Relaxed structures from a DFT study of these cases:
- cleavage on the (110) plane of SrO (Fm-3m)
- the (110) surface of SrO (Fm-3m)

They can include metastable forms, forms that only their symmetry keeps from distorting, and reference structures, such as a clean host or a free molecule. Many lattices were held, and may come from another functional. Learned potentials proposed many of the starting structures, and made any amorphous part.

A slab (9 O and 9 Sr atoms), relaxed in r2SCAN with the first 6 atoms held:
18
Lattice="3.6482 0 0 0 5.1593 0 0 0 27.1" pbc="T T F"
Sr 0 0 11.722
O 0 2.58 11.722
O 1.824 0 13.546
Sr 1.824 2.58 13.546
Sr 0 0 15.371
O 0 2.58 15.371
Sr 1.824 2.565 6.353
O 1.824 5.149 6.457
O 0 2.569 7.957
Sr 0 5.148 8.023
Sr 1.824 2.575 9.929
O 1.824 5.155 9.962
O 1.824 0.003 17.132
Sr 1.824 2.581 17.163
Sr 0 0.001 19.069
O 0 2.579 19.136
O 1.824 0.002 20.635
Sr 1.824 2.581 20.739

A slab (18 O and 18 Sr atoms), relaxed in r2SCAN with the first 12 atoms held:
36
Lattice="0 5.1593 0 -7.2964 0 0 0 0 27.1" pbc="T T F"
Sr -3.648 0 11.722
Sr 0 0 11.722
O -3.648 2.58 11.722
O 0 2.58 11.722
O -5.472 0 13.546
O -1.824 0 13.546
Sr -5.472 2.58 13.546
Sr -1.824 2.58 13.546
Sr -3.648 0 15.371
Sr 0 0 15.371
O -3.648 2.58 15.371
O 0 2.58 15.371
Sr -5.472 2.58 6.356
Sr -1.824 2.58 6.356
O -5.472 0 6.458
O -1.824 0 6.458
Sr -3.648 0 8.024
Sr 0 0 8.024
O -3.648 2.58 7.96
O 0 2.58 7.96
Sr -5.472 2.58 9.929
Sr -1.824 2.58 9.929
O -5.472 0 9.961
O -1.824 0 9.961
O -5.472 0 17.132
O -1.824 0 17.132
Sr -5.472 2.58 17.164
Sr -1.824 2.58 17.164
Sr -3.648 0 19.069
Sr 0 0 19.069
O -3.648 2.58 19.133
O 0 2.58 19.133
O -5.472 0 20.635
O -1.824 0 20.635
Sr -5.472 2.58 20.736
Sr -1.824 2.58 20.736

A slab (18 O and 18 Sr atoms), relaxed in r2SCAN with the first 8 atoms held:
36
Lattice="0 5.1593 0 -7.2964 0 0 0 0 28.9" pbc="T T F"
Sr -5.472 2.579 13.546
Sr -1.824 2.579 13.546
O -5.472 5.159 13.546
O -1.824 5.159 13.546
O -3.648 2.579 15.371
O 0 2.579 15.371
Sr -3.648 5.159 15.371
Sr 0 5.159 15.371
Sr -5.472 2.571 6.426
O -5.472 5.152 6.496
O -7.16 2.572 8.143
O -3.784 2.572 8.143
Sr -7.216 5.152 8.121
Sr -3.727 5.151 8.121
Sr -1.824 2.573 9.772
O -1.824 5.153 9.838
O -5.472 5.153 9.909
Sr -5.472 2.573 9.979
O -3.627 2.577 11.74
O -0.021 2.577 11.74
Sr -3.626 5.156 11.732
Sr -0.022 5.156 11.731
O -5.451 0.002 17.177
O -1.845 0.002 17.177
Sr -5.451 2.582 17.186
Sr -1.846 2.582 17.185
Sr 0 0.005 18.938
O 0 2.585 19.008
Sr -3.649 0.005 19.146
O -3.649 2.584 19.079
O -5.609 0.006 20.774
O -1.689 0.006 20.774
Sr -5.552 2.586 20.796
Sr -1.745 2.586 20.796
O 0 2.586 22.421
Sr -0.001 0.007 22.491
